Computed values

CaMg2Pt(010) surface (Cmcm) by DFT (r2SCAN) → H adsorption energy (r2SCAN) -0.39 eV, energy of adsorption of CO (r²SCAN meta-GGA) -1.051 eV, r2SCAN adsorption energy of H relative to that of CO 0.66 eV
H2Mg5O6 (R-3m) by r²SCAN+rVV10 → V/N 8.6 A^3/atom
InNb3O9 (P21) by hybrid DFT (HSE06) → calculated energy band gap 4.48 eV
ClO3SrV (Pnma) by hybrid DFT (HSE06) → magnetization M 0.00 Bohr magnetons per atom
spinel zinc gallate by DFT (r2SCAN) → calculated minimum direct band gap 3.41 eV
Be12Fe (I4/mmm) by DFT (PBEsol) → magnetization M 0.00 Bohr magnetons per atom
Ag3PSe4 (Pmn21), temperature: 300, carriers: electrons, doping: 19 by DFT (r2SCAN) → n-type power factor anisotropy at 300 K (AMSET, best-axis peak over worst-axis value at the same doping) 1.5, peak n-type ZT at 300 K with an assumed lattice thermal conductivity 0.18, electron DP constant 4.6 eV, ε_∞ (AMSET input) 8.2, static dielectric constant ε_s (AMSET input) 11.3
O16PtZn15 (Cm) by DFT (r2SCAN) → calculated energy band gap 0.89 eV